{"compound": "PbSnS₂", "space_group": "R3m, no. 160", "method": "DFT-LDA", "calculated density [g/cc]": 5.350, "mean nearest-neighbor separation [Å]": 2.632, "unit-cell edge length a [Å]": 3.763, "unit-cell parameter c [Å]": 29.62, "average Sn-site bond length (4 nearest neighbors) [Å]": 2.815, "experimental value": "PbSnS2 (teallite, Pnma): density = 6.36 g/cm³ (measured specific gravity)"}
{"compound": "InVO4", "space_group": "Cmmm", "method": "DFT (PBEsol)", "calculated density [g/cc]": 5.688, "mean nearest-neighbor separation [Å]": 1.903, "unit-cell edge length a [Å]": 6.583, "b-axis length [Å]": 6.824, "unit-cell parameter c [Å]": 2.987, "average In-site bond length (6 nearest neighbors) [Å]": 2.129, "experimental value": "InVO4 (phase not stated): density = 4.61 g/cm³ (crystalline phase)"}
{"compound": "MgAl₂HfO₆", "space_group": "Pmma, no. 51", "system": "Pmma ordering, 33% unlike pairs", "method": "DFT (PBE)", "calculated density [g/cc]": 6.020, "mean nearest-neighbor separation [Å]": 1.901, "unit-cell edge length a [Å]": 5.168, "b-axis length [Å]": 7.576, "unit-cell parameter c [Å]": 4.970}
{"compound": "Cd3Al2O6", "space_group": "R3m", "method": "DFT (PBEsol)", "calculated density [g/cc]": 5.926, "mean nearest-neighbor separation [Å]": 2.018, "unit-cell edge length a [Å]": 3.218, "unit-cell parameter c [Å]": 45.66, "mean first-shell distance at the Al site [Å]": 1.971}
{"compound": "LaLuO₃ (lanthanum lutetium oxide)", "space_group": "P3m1, no. 156", "method": "r2SCAN meta-GGA", "calculated density [g/cc]": 8.229, "mean nearest-neighbor separation [Å]": 2.289, "unit-cell edge length a [Å]": 3.766, "unit-cell parameter c [Å]": 5.945, "average Lu-site bond length (4 nearest neighbors) [Å]": 2.197}
{"compound": "ordered InSe₀.₅S₀.₅", "space_group": "P3m1, no. 156", "system": "P3m1 ordering, 33% unlike pairs", "method": "PBE+D3(BJ)", "calculated density [g/cc]": 5.066, "mean nearest-neighbor separation [Å]": 2.598, "unit-cell edge length a [Å]": 3.956, "unit-cell parameter c [Å]": 32.96}
{"compound": "In (indium metal)", "space_group": "Fm3̄m, no. 225", "method": "DFT (PBEsol)", "calculated density [g/cc]": 7.499, "mean nearest-neighbor separation [Å]": 3.301, "unit-cell edge length a [Å]": 4.668, "average In-site bond length (12 nearest neighbors) [Å]": 3.301, "experimental value": "In (face-centred tetragonal, I4/mmm): density = 7.3 g/cm³ (293 K)"}
{"compound": "PbSrTi2O6", "space_group": "Amm2", "method": "DFT (PBEsol)", "calculated density [g/cc]": 6.688, "mean nearest-neighbor separation [Å]": 2.021, "unit-cell edge length a [Å]": 7.796, "b-axis length [Å]": 5.544, "unit-cell parameter c [Å]": 5.590, "average Pb-site bond length (12 nearest neighbors) [Å]": 2.807}
{"compound": "Cs₃ScBr₆", "space_group": "Fm3̄m, no. 225", "method": "r2SCAN meta-GGA", "calculated density [g/cc]": 3.519, "mean nearest-neighbor separation [Å]": 3.044, "unit-cell edge length a [Å]": 12.03, "average Sc-site bond length (6 nearest neighbors) [Å]": 2.647}
{"compound": "Mg4Se3Te", "space_group": "P3m1", "method": "DFT (PBEsol)", "calculated density [g/cc]": 3.445, "mean nearest-neighbor separation [Å]": 2.595, "unit-cell edge length a [Å]": 4.304, "unit-cell parameter c [Å]": 13.87, "average Mg-site bond length (4 nearest neighbors) [Å]": 2.628}
{"compound": "Hf3NbFe8", "space_group": "P3m1", "method": "DFT (PBE)", "calculated density [g/cc]": 10.73, "mean nearest-neighbor separation [Å]": 2.574, "unit-cell edge length a [Å]": 4.905, "unit-cell parameter c [Å]": 7.982, "average Nb-site bond length (16 nearest neighbors) [Å]": 2.894}
{"compound": "Ga₂ScB₃P₆", "space_group": "P3m1, no. 156", "method": "rev-vdW-DF2", "calculated density [g/cc]": 3.409, "mean nearest-neighbor separation [Å]": 2.183, "unit-cell edge length a [Å]": 3.315, "unit-cell parameter c [Å]": 20.60, "average Sc-site bond length (6 nearest neighbors) [Å]": 2.624}
{"compound": "CrN (chromium mononitride)", "space_group": "P6₃/mmc, no. 194", "method": "DFT (PBEsol)", "calculated density [g/cc]": 6.960, "mean nearest-neighbor separation [Å]": 2.001, "unit-cell edge length a [Å]": 2.669, "unit-cell parameter c [Å]": 5.104, "average Cr-site bond length (6 nearest neighbors) [Å]": 2.001, "experimental value": "CrN (cubic, Fm-3m): density = 6.14 g/cm³ (theoretical)"}
{"compound": "Ag3Bi", "space_group": "Pm-3m", "method": "DFT-LDA", "calculated density [g/cc]": 11.63, "mean nearest-neighbor separation [Å]": 2.996, "unit-cell edge length a [Å]": 4.237, "average Bi-site bond length (12 nearest neighbors) [Å]": 2.996}
{"compound": "Sc3Y2AlN6", "space_group": "C2/m", "method": "DFT (PBEsol)", "calculated density [g/cc]": 4.964, "mean nearest-neighbor separation [Å]": 2.215, "unit-cell edge length a [Å]": 10.62, "b-axis length [Å]": 3.200, "unit-cell parameter c [Å]": 9.239, "conventional unit cell angle β [degrees]": 115.5}
{"compound": "NaLaHf2O6", "space_group": "Amm2", "system": "started as Cm", "method": "DFT (PBE)", "calculated density [g/cc]": 7.329, "mean nearest-neighbor separation [Å]": 2.141, "unit-cell edge length a [Å]": 8.278, "b-axis length [Å]": 5.768, "unit-cell parameter c [Å]": 5.835, "minimum distance from Hf to any other atom [Å]": 2.033}
{"compound": "TaVCN", "space_group": "P4/mmm", "method": "r2SCAN meta-GGA", "calculated density [g/cc]": 10.74, "mean nearest-neighbor separation [Å]": 2.139, "unit-cell edge length a [Å]": 3.025, "unit-cell parameter c [Å]": 4.359, "average V-site bond length (6 nearest neighbors) [Å]": 2.153}
{"compound": "AuScCl4", "space_group": "C2/m", "method": "PBE+D3(BJ)", "calculated density [g/cc]": 4.113, "mean nearest-neighbor separation [Å]": 2.523, "unit-cell edge length a [Å]": 11.67, "b-axis length [Å]": 3.724, "unit-cell parameter c [Å]": 7.163, "conventional unit cell angle β [degrees]": 95.33}
{"compound": "TiSn₃O₈", "space_group": "I4̄2m, no. 121", "method": "DFT (PBE)", "calculated density [g/cc]": 6.415, "mean nearest-neighbor separation [Å]": 1.978, "unit-cell edge length a [Å]": 5.024, "unit-cell parameter c [Å]": 10.91, "mean first-shell distance at the Sn site [Å]": 2.137}
{"compound": "Sn₂Ge₅Pb", "space_group": "P3m1, no. 156", "method": "DFT (PBEsol)", "calculated density [g/cc]": 6.042, "mean nearest-neighbor separation [Å]": 2.538, "unit-cell edge length a [Å]": 4.268, "unit-cell parameter c [Å]": 14.07, "average Pb-site bond length (4 nearest neighbors) [Å]": 2.728}
{"compound": "SrMgTe4", "space_group": "P21/c", "method": "DFT (PBE)", "calculated density [g/cc]": 4.922, "mean nearest-neighbor separation [Å]": 2.921, "unit-cell edge length a [Å]": 7.633, "b-axis length [Å]": 7.389, "unit-cell parameter c [Å]": 7.468, "conventional unit cell angle β [degrees]": 94.50}
{"compound": "VPtSi", "space_group": "F4̄3m, no. 216", "method": "DFT (PBEsol)", "calculated density [g/cc]": 9.531, "mean nearest-neighbor separation [Å]": 2.494, "unit-cell edge length a [Å]": 5.759, "average Pt-site bond length (8 nearest neighbors) [Å]": 2.494}
{"compound": "CsRbLiInCl₆", "space_group": "F4̄3m, no. 216", "method": "DFT (PBEsol)", "calculated density [g/cc]": 3.509, "mean nearest-neighbor separation [Å]": 2.734, "unit-cell edge length a [Å]": 10.15, "average Li-site bond length (6 nearest neighbors) [Å]": 2.562}
{"compound": "Li₂TaVO₆", "space_group": "R3, no. 146", "method": "DFT (PBEsol)", "calculated density [g/cc]": 5.733, "mean nearest-neighbor separation [Å]": 1.856, "unit-cell edge length a [Å]": 5.043, "unit-cell parameter c [Å]": 13.48, "average V-site bond length (6 nearest neighbors) [Å]": 1.899}